| formula | space group | case | theory | remark | result |
|---|---|---|---|---|---|
| Pt4S3Se5 | P3m1 | +2% biaxial strain in the (0001) plane | r²SCAN | - | near-Fermi-level density of states (DOS, window half-width ≈ 0.4 eV) 0.215 states/eV per atom |
| MoZrHf<sub>2</sub>Se<sub>8</sub> | C2/m | - | HSE06 | not the ground state | near-Fermi-level density of states (DOS, window half-width ≈ 0.4 eV) 0.201 states/eV per atom; near-E<sub>F</sub> spin polarization 68.63 %; maximum site-projected spin moment 1.795 μB |